diffusion of the pair of substitutional Cl and a vacancy on Ni sites along the Σ5 (310)[001] symmetric tilt grain boundary in CsCl-type NiAl was studied in RPBE (remark: not checked against measurements), where its segregation energy of the defect from the NiAl lattice interior (negative = trapped at the boundary) equals -1.95 eV.